Computed values

crystal & case & method & remark & width of a shear stacking boundary according to the Frenkel-Kontorova model [nm] \\
\hline
a parallel bilayer of GaSe-type InS sliding from AbbA BccB to AbbA CaaC stacking & sites lettered from the bottom, anions in capitals & DFT-LDA & the same calculation in r2SCAN+rVV10 missed its lab check & 3.23 \\
bilayer of PtSSe (Se-Pt-S from the bottom) on PtSSe (S-Pt-Se from the bottom) sliding from AbC AcB to AbC BaC stacking & sites lettered from the bottom, anions in capitals & r2SCAN+rVV10 & this method missed its lab check & 3.44 \\